Computed values

| formula | symmetry | method | formation energy [eV/atom] |
|---|---|---|---|
| PbLaAuF$_{8}$ | I$\bar{4}$ | r2SCAN meta-GGA | -2.6 |